Computed values

We ran rSCAN on stishovite (SiO2) [P4_2/mnm, no. 136] (remark: doubtful: it includes the strain energy of another functional's geometry) and found that its relative energy E_rel (reference: P3121 structure) is 125.2 meV atom⁻¹.
We ran SCAN on α-B2O3 [P3121] (started as P31) and found that its relative energy E_rel (reference: P3121 structure) is -0.12 meV atom⁻¹.
We ran DFT (LDA) on rutile-type ZrO2 (remark: doubtful: it includes the strain energy of another functional's geometry) and found that its relative energy E_rel (reference: P3121 structure) is -409.3 meV atom⁻¹.
We ran RPA@r2SCAN on 1T-GeS2 [P-3m1, no. 164] and found that its relative energy E_rel (reference: P3121 structure) is 34.79 meV atom⁻¹.